Sn$_2$SSe [No. 11] by r²SCAN (remark: doubtful: it includes the strain energy of another functional's geometry) => ΔE vs. Pmn21 order -0.009 meV/atom
YTaO4 [C2/c] by r²SCAN => ΔE vs. Pmn21 order 56.92 meV/atom